With r2SCAN, we obtain for the (100) facet of tetragonal TiCoPtGa (I4̄m2) (d_slab = 7.7 Å) a work function of 4.3 eV. Calculations on the (001) facet of orthorhombic CaIrIn₄ (Pmma) (d_slab = 7.4 Å) with r2SCAN yield a work function of 3.5 eV.